{"compound": "HCO adsorbed on Ir(211) with a precoverage of 9.1 CO nm⁻²", "system": "1.09 nm² cell", "method": "rev-vdW-DF2", "q_Bader(ads) [e]": -0.22, "adsorption-induced work function change [eV]": -0.09, "highest adsorbate normal-mode frequency (harmonic approximation) [cm^-1]": 2891}